Computed values

compound & symmetry & case & theory & result \\
\hline
Sr2MgRhO6 & #87 & - & r²SCAN & mean phonon frequency (Sr) 122 cm-1; mean phonon frequency (Mg) 336 cm-1; mean phonon frequency (Rh) 275 cm-1; mean phonon frequency (O) 394 cm-1 \\
Ba2Nb2O7 & Cmc21 & - & r²SCAN & nearest neighbours (Nb–O) 1.80 Å; nearest neighbours (Ba–O) 2.58 Å \\
MgInF5 & #15 & 300 K & r²SCAN & median free path (heat carriers) 8.2 nm; median speed (heat carriers) 2.8 km/s; median lifetime (heat carriers) 2.6 ps \\
Cu2MnGeS4 & I-42m & - & r2SCAN and HSE06 & electronic permittivity 6.56; ionic permittivity 2.14; refractive index 2.56; birefringence 0.072; reflectance below the gap 0.192; electronic polarisability 23.5 Å³ per formula unit \\